First-principles data

When platinum silver hydride (PtAg₂H₂) in Cmcm is calculated with r2SCAN+D4, the magnetic moment is 0.0 μB per atom.

We ran HSE06 on magnesium zinc selenide (Mg₂ZnSe₆) in P2₁/c and found that its calculated VBM–CBM gap is 2.0 eV.